Calculated properties

Zn2SbBF4 (P212121) by r2SCAN+rVV10 -> calculated electronic band gap 2.92 eV
Br4CsLi2Tl (P-4m2) by r2SCAN -> calculated direct band gap 4.10 eV